DFT results

Q: What does r2SCAN give for orthorhombic Ga2Ru (Fddd)?
A: The longest distance from Ru to its first shell of neighbours is 2.740 Å.